Simulation summary

Compound; Case; Theory; Remark; Bader charge of N (ground state) [e]; Bader charge of N (with the core hole, counting its charge) [e]
β-Si₃N₄ (0001) with surface densities of 6.0 nm⁻² for NH₂ and 6.0 nm⁻² for NH; "surface N atom (bonded to H and Si, and to Si of the adsorbate; donating an H bond to N; level with the adsorbate-free surface's top heavy atom) beside the adsorbed product of the step N-H* + Si(nPr)Cl3 → N-Si(nPr)Cl2* + HCl, adsorbed at an areal density of 0.67/nm²"; r2SCAN on r2SCAN+rVV10 geometries; the product may have lower forms; -2.03; -1.59